[r2SCAN, with HSE06's ε∞] CaFeO2 (space group P-421m): low-frequency dielectric constant = 15
[r2SCAN+rVV10] HgAg₂GeTe₃S (space group Cm): low-frequency dielectric constant = 16